With transition-state theory on ωB97M-V//r2SCAN+rVV10, we obtain for (cyclopentadienyl)tris(dimethylamido)zirconium adsorbed on a full inhibitor layer of butanethiol (bound by BuSH + OH* → C4H9S* + H2O; 3.3 per nm²), less one molecule per cell, on amorphous HfO2 surface with an OH density of 6.7 nm⁻² (1.19 nm² supercell, gas pressure 10 Pa) (remark: not checked against measurements; one patch of a glass that a learned potential made; with estimated vibrations) a lg θeq for molecular adsorption at 250 °C, with no reactions considered of -5.1.
Calculations on the reaction C5HF6O2* + H2 → Hhfac + H* at a full inhibitor layer of hexafluoroacetylacetone (enol) (bound by Hhfac → C5HO2F6* + ½ H2; 2.8 per nm²) on clean (100)-oriented TiN surface (A = 1.78 nm² per cell) with optB88-vdW//r2SCAN+rVV10 (remark: r2SCAN+rVV10 missed its lab check on layers' densities and losses; its electronic state is in doubt; other bonds change too) yield a reaction energy to the fully separated products, referenced to the separated reactants of 2.76 eV.
Calculations on bis(ethylcyclopentadienyl)ruthenium adsorbed on a full inhibitor layer of aniline (bound by aniline → C6H6N* + H*; 1.4 per nm²), less one molecule per cell, on dehydrated amorphous SiO2 with 1.4 free OH groups per nm² and strained, exposed Si atoms (A = 1.45 nm² per cell) with transition-state theory on rev-vdW-DF2//r2SCAN+rVV10 (remark: not checked against measurements; crowded by its periodic images; one patch of a glass that a learned potential made; the slab has a lower form; with estimated vibrations) yield an Arrhenius E_des for intact molecular desorption at 250 °C of 0.89 eV, a log10 k_des (k_des in s⁻¹) for desorption of the intact molecule at 150 °C of 7.6, a log10 k_des (k_des in s⁻¹) for desorption of the intact molecule at 250 °C of 9.7 and a log10 k_des (k_des in s⁻¹) for desorption of the intact molecule at 350 °C of 11.0.